DFT results

According to rVV10, CoPS$_{3}$ in C2/m (remark: in its own antiferromagnetic order) has a net moment of 0.00 μB/atom.